Cs2 Na4 Te3 (I4/mmm); HSE06; computed band gap: 2.78 eV
Al1 Li3 Se3 (Cm); HSE06; average volume per atom: 21.5 Å^3/atom
I6 In2 Zr1 (I4/m); optB86b-vdW; net magnetization: 0.00 Bohr magnetons per atom
barium monoferrite (BaFe2O4) (Ama2); PBE+U; enthalpy of formation: -2.15 eV atom⁻¹
Cr2 Mn3 N5 (Cmc21); r2SCAN+rVV10; calculated density: 5.03 g cm⁻³; cohesive energy: 4.78 eV atom⁻¹; DOS(EF): 0.365 per eV per atom
Cu1 La1 P1 (P63/mmc); LDA; enthalpy of formation: -1.06 eV atom⁻¹
K2 Pd3 Se4 (Fddd); r2SCAN+rVV10; average volume per atom: 24.9 Å^3/atom
Os1 P1 S1 (P21/c); r2SCAN+rVV10; computed band gap: 1.08 eV
bismuth ferrite (BiFeO3) (P213); r2SCAN+U; enthalpy of formation: -1.41 eV atom⁻¹
Ge1 Na1 O5 Ta1 (C2/c); r2SCAN; net magnetization: 0.00 Bohr magnetons per atom
Ba4Ta2O9 (P321); r2SCAN; computed band gap: 4.08 eV
Li4Ag2In (Fmm2); PBEsol; enthalpy of formation: -0.18 eV atom⁻¹